crystal; symmetry; case; functional; remark; result
Ni2Cu; I41/amd; (001) surface, 10.5 Å film; MACE-MPA-0 (machine-learned potential); -; E_surf 1.9 J m-2
La2PtSe; P63/mmc; -; PET-OMAD-S (machine-learned potential); -; "polycrystalline shear modulus in the Voigt-Reuss-Hill approximation 15.90 GPa; VRH Young's modulus 44.39 GPa; elastic modulus C11 85.97 GPa; elastic modulus C12 59.72 GPa; elastic modulus C13 60.32 GPa; elastic modulus C33 115.6 GPa"
Al5Cu7Zr; C2; neutral Va_Al (next to 6 Al, 7 Cu and 1 Zr), 26-atom cell, μ_i = μ_i(pure element); r2SCAN; -; formation energy 2.3 eV
As2Ba5; C2/c; -; r2SCAN; -; cell volume per atom 43 Å^3/atom
NiTeO4; P-1; neutral O vacancy (next to 2 Ni and 1 Te), 36-atom cell; PBEsol+DMFT; -; "highest long-lived on-site d-electron moment in the paramagnetic (PM) phase 1.877 μB; maximum instantaneous local moment of a d shell 1.914 μB"
Ga4InSb5(100) surface; Imm2; slab thickness = 8.8 Å; BEEF-vdW; doubtful: it includes the strain energy of another functional's geometry; E_surf 0.4 J m-2
RhSi2Ti2; P4/mbm; Ga_Si, 1/12 substitution; PBEsol; -; mean density of states in a window of roughly ±0.4 eV centred on E_F 0.587 states/eV per atom
Cd2HgSe2Te; Cm; neutral Va_Te, 36-site supercell; HSE06; -; "calculated largest gap near E_F 1.291 eV; calculated occupied-unoccupied gap 1.291 eV"
KNaO6Ta2; Amm2; neutral Na_K, 40-site supercell; r2SCAN; -; "mean outward displacement of first-shell atoms from the defect site -0.019 Å; maximum host-atom displacement Δr_max 0.121 Å"
Al3AsGa2Sb4; Cm; -; rMS-RPBEl; doubtful: it includes the strain energy of another functional's geometry; formation energy per atom -0.2 eV/atom
Ag12Ga3Sn; P4/mmm; neutral Ag_Ga (site 1 of 2), 32-site supercell; HSE06; doubtful; mean density of states in a window of roughly ±0.4 eV centred on E_F 0.287 states/eV per atom
ScZr4N5; I4/m; (110) surface, 5.1 Å film; r2SCAN; -; mean density of states in a window of roughly ±0.2 eV centred on E_F 0.326 states/eV per atom
Ca2Pb4S3Se3; Pmmm; -; PBEsol; -; formation energy per atom -1.0 eV/atom
Ga4AlN5; Imm2; -; HSE06; -; "a-axis length 3.162 Å; unit-cell edge length b 15.81 Å; c-axis lattice parameter 4.469 Å"
AlIn4P2Sb3(100) surface; C2; slab thickness = 4.9 Å; r2SCAN; -; E_surf 0.8 J m-2
In2Po5; -; Zn_In in a sheet, 1/10 substitution; r2SCAN; doubtful; "total spin magnetic moment of the cell 0.499 μB; maximum local spin moment 0.074 μB"